First-principles data

Compound & Case & Method & Remark & Result \\
\hline
aqueous-phase reaction between Si(CH₃)₄ and H₂O forming CH₄ and Si(OH)(CH₃)₃ & undissociated molecules at 1 mol/L in pure water, no explicit solvent & ωB97M-V/SMD//B3LYP-D4 & checked against only a few measurements & reaction free energy at 25 °C -100.4 kJ/mol; electronic reaction energy -89.4 kJ/mol \\
aqueous-phase reaction between SiF₂(OSiH₃)₂ and NH₂OH forming SiF₂(ONH₂)(OSiH₃) and SiH₃(OH) & undissociated molecules at 1 mol/L in pure water, no explicit solvent & ωB97M-V/SMD//B3LYP-D4 & checked against only a few measurements & reaction free energy at 25 °C 22.0 kJ/mol; electronic reaction energy 22.8 kJ/mol \\
reaction H₃PO₄ + GaCl₂(NH₂)(H₂O) → NH₃ + P(O)(OH)₂(OGaCl₂(H₂O)) in water & undissociated molecules at 1 mol/L in pure water, no explicit solvent & LC-ωPBE-D3(BJ)/SMD//B3LYP-D4 & checked against only a few measurements & reaction free energy at 25 °C 22.8 kJ/mol \\
aqueous-phase reaction between CH₃C(O)OOH and SiH(OH)(NH₂)(SiH₃) forming CH₃COOH and Si(OH)₂(NH₂)(SiH₃) & undissociated molecules at 1 mol/L in pure water, no explicit solvent & LC-ωPBE-D3(BJ)/SMD//B3LYP-D4 & checked against only a few measurements & reaction free energy at 25 °C -447.9 kJ/mol \\
aqueous-phase reaction between Si(CH₃)₂(NH₂)(NHSiH₃) and HF forming SiF(CH₃)₂(NH₂) and SiH₃(NH₂) & undissociated molecules at 1 mol/L in pure water, no explicit solvent & r2SCAN-D4/SMD//B3LYP-D4 & checked against only a few measurements; the continuum hydrates HF too weakly & reaction free energy at 25 °C -91.3 kJ/mol \\
aqueous-phase reaction between Si(OH)₃(OCH₃) and HF forming CH₃OH and SiF(OH)₃ & undissociated molecules at 1 mol/L in pure water, no explicit solvent & PBE0-D3(BJ)/SMD//B3LYP-D4 & checked against only a few measurements; the continuum hydrates HF too weakly & reaction free energy at 25 °C -43.2 kJ/mol \\
the aqueous reaction H2O + H16OSi10 (SMILES O[Si]12[SiH2][SiH]3[SiH2][SiH]([SiH2][SiH]([SiH2]3)[SiH2]1)[SiH2]2) → H18O2Si10 (SMILES O[Si]1(O)[SiH2][SiH]2[SiH2][SiH]([SiH3])[SiH2][SiH]([SiH2]2)[SiH2]1) & undissociated molecules at 1 mol/L in pure water, no explicit solvent & r2SCAN-D4/SMD//B3LYP-D4 & checked against only a few measurements & reaction free energy at 25 °C -52.6 kJ/mol \\
aqueous-phase reaction between HF and SiH(SiH₃)(OSiH₃)₂ forming SiF(SiH₃)(OSiH₃)₂ and H₂ & undissociated molecules at 1 mol/L in pure water, no explicit solvent & r2SCAN-D4/SMD//B3LYP-D4 & checked against only a few measurements; the continuum hydrates HF too weakly & reaction free energy at 25 °C -133.7 kJ/mol \\
aqueous-phase reaction between NH₃ and GeH₂(SiH₃)₂ forming GeH₂(NH₂)(SiH₃) and SiH₄ & undissociated molecules at 1 mol/L in pure water, no explicit solvent & ωB97M-V/C-PCM//B3LYP-D4 & checked against only a few measurements & reaction free energy at 25 °C 26.1 kJ/mol \\
aqueous-phase reaction between H₂O and SiH₂(OH)(SiH₃) forming SiH₂(OH)₂ and SiH₄ & undissociated molecules at 1 mol/L in pure water, no explicit solvent & r2SCAN-D4/SMD//B3LYP-D4 & checked against only a few measurements & reaction free energy at 25 °C -112.8 kJ/mol \\
aqueous reaction H3PO4 + In(OH)2(NHIn(OH)2(H2O))(H2O) → P(O)(OH)2(OIn(OH)2(H2O)) + In(OH)2(NH2)(H2O) & undissociated molecules at 1 mol/L in pure water, no explicit solvent & ωB97M-V/SMD//B3LYP-D4 & checked against only a few measurements & reaction free energy at 25 °C -49.7 kJ/mol; electronic reaction energy -44.4 kJ/mol \\
aqueous-phase reaction between CH₃C(O)OOH and SiHF₃ forming CH₃COOH and SiF₃(OH) & undissociated molecules at 1 mol/L in pure water, no explicit solvent & ωB97M-V/C-PCM//B3LYP-D4 & checked against only a few measurements & reaction free energy at 25 °C -441.8 kJ/mol \\
reaction Si(OH)₃(NHCH₃) + H₃PO₄ → CH₃(NH₂) + Si(OH)₃(OP(O)(OH)₂) in water & undissociated molecules at 1 mol/L in pure water, no explicit solvent & ωB97M-V/SMD//B3LYP-D4 & checked against only a few measurements & reaction free energy at 25 °C -43.8 kJ/mol; electronic reaction energy -52.8 kJ/mol \\
aqueous-phase reaction between HF and SiH(OH)(SiH₃)₂ forming SiF(OH)(SiH₃)₂ and H₂ & undissociated molecules at 1 mol/L in pure water, no explicit solvent & ωB97M-V/SMD//B3LYP-D4 & checked against only a few measurements; the continuum hydrates HF too weakly & reaction free energy at 25 °C -107.1 kJ/mol; electronic reaction energy -104.1 kJ/mol \\
aqueous reaction HF + H8N4Si2 (SMILES N[Si]1(N)N[SiH2]N1) → SiF(NH2)2(NHSiH2NH2) & undissociated molecules at 1 mol/L in pure water, no explicit solvent & PBE0-D3(BJ)/SMD//B3LYP-D4 & checked against only a few measurements; the continuum hydrates HF too weakly & reaction free energy at 25 °C -125.6 kJ/mol \\
reaction between H₂O and Sc(OH)₂(OScF₂(H₂O))(H₂O) in water yielding ScF₂(OH)(H₂O) and Sc(OH)₃(H₂O) & undissociated molecules at 1 mol/L in pure water, no explicit solvent & ωB97M-V/C-PCM//B3LYP-D4 & checked against only a few measurements & reaction free energy at 25 °C 37.4 kJ/mol \\
the aqueous reaction H2O2 + H14Si9 (SMILES [SiH2]1[SiH]2[SiH2][SiH]3[SiH2][SiH]1[SiH2][SiH]3[SiH2]2) → H2O + H14OSi9 (SMILES O1[SiH2][SiH]2[SiH2][SiH]3[SiH2][SiH]1[SiH]([SiH2]2)[SiH2]3) & undissociated molecules at 1 mol/L in pure water, no explicit solvent & ωB97M-V/C-PCM//B3LYP-D4 & checked against only a few measurements & reaction free energy at 25 °C -473.8 kJ/mol \\
aqueous-phase reaction between H₂O₂ and GeH₃(GeH₃) forming H₂O and GeH₃(OGeH₃) & undissociated molecules at 1 mol/L in pure water, no explicit solvent & ωB97M-V/SMD//B3LYP-D4 & checked against only a few measurements & reaction free energy at 25 °C -346.6 kJ/mol; electronic reaction energy -359.5 kJ/mol \\
aqueous-phase reaction between HF and GeHF₂(GeH₃) forming GeHF₃ and GeH₄ & undissociated molecules at 1 mol/L in pure water, no explicit solvent & LC-ωPBE-D3(BJ)/SMD//B3LYP-D4 & checked against only a few measurements; the continuum hydrates HF too weakly & reaction free energy at 25 °C -25.2 kJ/mol \\
aqueous-phase reaction between H₂O₂ and GeH₂(SiH₃)₂ forming GeH₂(OOH)(SiH₃) and SiH₄ & undissociated molecules at 1 mol/L in pure water, no explicit solvent & PBE0-D3(BJ)/SMD//B3LYP-D4 & checked against only a few measurements & reaction free energy at 25 °C 19.2 kJ/mol \\
reaction H₂O₂ + Sn(OH)₃(OGa(OH)₂(H₂O)) → Ga(OH)₂(OOH)(H₂O) + Sn(OH)₄ in aqueous solution & undissociated molecules at 1 mol/L in pure water, no explicit solvent & LC-ωPBE-D3(BJ)/SMD//B3LYP-D4 & checked against only a few measurements & reaction free energy at 25 °C 11.8 kJ/mol \\
the aqueous reaction H2O + Hf(OH)3(NHHf(OH)3) → Hf(OH)3(NH2) + Hf(OH)4 & undissociated molecules at 1 mol/L in pure water, no explicit solvent & DLPNO-CCSD(T)/CBS//B3LYP-D4 plus ωB97M-V/SMD solvation & checked against only a few measurements & reaction free energy at 25 °C -66.3 kJ/mol \\
aqueous-phase reaction between H₂O₂ and GeHF₂(SiH₃) forming H₂O and GeHF₂(OSiH₃) & undissociated molecules at 1 mol/L in pure water, no explicit solvent & DLPNO-CCSD(T)/CBS//B3LYP-D4 plus ωB97M-V/SMD solvation & checked against only a few measurements & reaction free energy at 25 °C -451.6 kJ/mol \\
aqueous-phase reaction between HF and SiH(OH)(SiH₃)₂ forming SiHF(OH)(SiH₃) and SiH₄ & undissociated molecules at 1 mol/L in pure water, no explicit solvent & LC-ωPBE-D3(BJ)/SMD//B3LYP-D4 & checked against only a few measurements; the continuum hydrates HF too weakly & reaction free energy at 25 °C -129.0 kJ/mol \\